formula, space group, method, computed bandgap [eV]
Cs₂I₃(HF₂), No. 12, DD-r²SCANH with spin-orbit coupling, 3.71